Computed values

DD-PBE0 on HSE06 geometries gives a substitutional fluorine impurity at the oxygen site adjacent to interstitial hydrogen in ordered Hf0.5Zr0.5O2 (#7) (polar orthorhombic phase, Hf and Zr in alternate (001) planes, charge +1, spin 1/2, on the O site with 1 Hf and 2 Zr at a mean 2.11 Å, about C1 symmetry, nucleus: O with 2 Zr at 2.02 to 2.22 Å and 1 Hf at 2.08 Å, 2.22 Å from the atom with the most spin) (remark: this charge is never the stable one) an isotropic ¹⁷O hyperfine coupling a of -5.46 MHz, an axial ¹⁷O hyperfine coupling b (A∥ = a + 2b) of -3.81 MHz, a quadrupole coupling eQVzz/h of ¹⁷O of 1.52 MHz and a net spin on the atom (in its Voronoi cell) of 0.056 electrons. HISS predicts that Ga on Si's site next to interstitial H in α-quartz SiO2 (P3221) (net spin 1 μB at charge -1 and 0 μB at charge -2, in a metastable form at charge -1) (remark: one charge is never the lowest (negative U); the pair isn't bound at some charges; this method missed its lab check) has a transition level above valence band (-1/-2) of 6.55 eV and a transition level below conduction band (-1/-2) of 2.42 eV. HSE06-D3(BJ)//r2SCAN+rVV10 predicts that the reaction CH3(g) + H* → CH4(g) (abstraction by a radical) at a surface C atom on H-covered diamond(001)-2×1 (1.01 nm² surface cell) (remark: r2SCAN+rVV10 missed its lab check on barriers) has an activation barrier (from the adsorbed state) of 0.45 eV, a transition-state energy (relative to the separated reactants) of 0.33 eV, a reverse barrier (from the adsorbed products) of 0.59 eV and an overall barrier (largest rise from any state to a later one, desorption included) of 0.45 eV. B2GP-PLYP-D3(BJ)//ωB97X-D3(BJ) gives the gas-phase dissociative electron attachment e⁻ + ZrCl2(OEt) → ZrCl(OEt)⁻ + Cl (remark: not checked against measurements) a thermochemical threshold energy at 0 K of 4.38 eV. HSE06 ΔSCF on r2SCAN geometries predicts that a Ga atom (neighbours O at 1.80, 1.85 and 1.86 Å; H at 1.58 Å; nearest metal Zn at 2.98 Å; 1.58 Å from the defect) at an O vacancy holding one H (charge -1; as H on metal; the missing O was bonded to 3 Ga; nearest metals Ga at 1.4 Å, Zn at 2.0 Å, Ga at 2.3 Å, Zn at 3.0 Å and Ga at 3.2 Å) in amorphous In-Ga-Zn oxide (In:Ga:Zn = 1:2:1) (remark: not checked against measurements; a learned potential made the glass; metals trap two of the electrons, and in HSE06 such forms are almost never as stable as charge +1; without the cell's charged background, about 0.2 eV higher per unit of positive charge) has a core-level Ga 2p binding-energy shift (relative to its element's mean in the defect-free film) of -0.24 eV. RPBE ΔSCF on r2SCAN+rVV10 geometries predicts that a C atom (bonded to 3 H and N; C-N 1.45 Å; one of 3 alike) of intact adsorbed Al(NMe2)3 on Ru(0001), with a quarter layer of O in hcp hollows (2×2) (coverage 0.99 per nm²) (remark: not checked against measurements) has a core-level C 1s binding-energy shift (relative to C bonded to 3 H and N in gaseous Al(NMe2)3, after adding the adsorbate-free surface's work function) of -0.61 eV. rev-vdW-DF2 predicts that Al(CH3)I(a) → Al(CH3)(a) + I(a) on the Mo(110) facet (remark: an earlier saddle may be higher) has a Al-I distance in the transition state (breaking bond) of 4.40 Å, a magnitude of the transition state's imaginary frequency (rigid slab) of 69 cm-1, a net Bader charge on the adsorbate in the transition state of 0.07 e and a zero-point correction to the forward barrier of -0.01 eV. RPBE//r2SCAN+rVV10 gives the reaction N(g) → N(surface) on N-covered Ge(100) at 1.6 N atoms/nm², starting from the clean p(2×2) buckled-dimer surface (1.28 nm² surface cell) (remark: r2SCAN+rVV10 missed its lab check on metals; a rebuilt layer, which a real surface needn't reach) a mean reaction energy (from zero up to this coverage) of -4.47 eV. ωB97M-V//ωB97X-D3(BJ) predicts that the product complex of the gas-phase protolysis Mo(CH2CHCH2)Cp(CO)2 + CH3OH → Mo(CH2CHCH2)(CH3O)(CO)2 + CpH (2S+1 = 1) (remark: not checked against measurements) has an enthalpy at 298 K relative to the separated reactants of 127.9 kJ/mol. CCSD(T)//PBE0-D3(BJ) predicts that the gas-phase reaction TaO(NH2)3 → TaO(NH2)2 + NH2 (remark: not checked against measurements; a structure keeps a stray imaginary mode) has a bond dissociation enthalpy at 298 K of 424.1 kJ/mol. r²SCAN predicts that an In atom (bonded to 6 O; 2.61 Å from the defect) at interstitial H (charge -1; as a hydroxyl; nearest metals In at 2.5 Å, In at 2.6 Å, In at 2.7 Å, Zn at 2.8 Å and In at 2.8 Å) in amorphous In-Ga-Zn oxide (In:Ga:Zn = 3:1:1) (remark: such values missed their lab check, which had only other elements; a learned potential made the glass; metals trap two of the electrons, and in HSE06 such forms are almost never as stable as charge +1; includes a lasting rearrangement of the glass) has a quadrupole coupling C_Q of ¹¹⁵In of 214 MHz and a field-gradient asymmetry η of 0.34. PBE0-D3(BJ)//ωB97X-D3(BJ) gives the reaction TiF2(NH3)(g) → TiF(NH3)(g) + F(g) (remark: not checked against measurements; a ground state's spin is unsure) a bond dissociation energy at 0 K of 6.51 eV.